CuPt-ordered In2PAs
functional: DFT-PBE
ΔH_f: -0.2 eV/atom